DFT results

Task: estimate the HSE06 on r²SCAN geometries result for an O atom (bonded to 1 Ga and 3 Zn; 3.75 Å from the defect) at interstitial H (charge -1; as a hydroxyl; nearest metals Ga at 2.4 Å, Ga at 2.4 Å, Zn at 2.6 Å, Zn at 3.1 Å and Zn at 3.1 Å) in InGaZnO4 (amorphous) (remark: such values missed their lab check; a learned potential made the glass; metals trap two of the electrons, and in HSE06 such forms are almost never as stable as charge +1; includes a lasting rearrangement of the glass).
Answer: ¹⁷O QCC (C_Q) -2.59 MHz

Q: What does DD-PBE0 on HSE06 geometries give for cobalt on a lattice site (Co_Si) in elemental silicon-I (charge -1, spin 1, about Cs symmetry, nucleus: Si with 1 Co at 2.31 Å and 3 Si at 2.33 to 2.38 Å, 2.31 Å from the atom with the most spin, mean of 2 alike) (remark: the isotropic part lacks core polarization)?
A: The isotropic hyperfine constant a(²⁹Si) is -3.19 MHz and the anisotropic ²⁹Si hyperfine constant b (A∥ = a + 2b) is -2.09 MHz.